a single Cu adatom on Mo(110) with Pb in a quarter of its top layer by r2SCAN+rVV10 (remark: the added element's arrangement is assumed) → shortest adatom–Mo bond length at the global-minimum site 2.56 Å, height h at the preferred adsorption site, above the top atom of the clean surface 1.02 Å, Bader charge at the lowest-energy site -0.26 e, magnitude of the Hirshfeld atomic spin population N↑ − N↓ of the adatom at the minimum-energy site 0.00 Bohr magnetons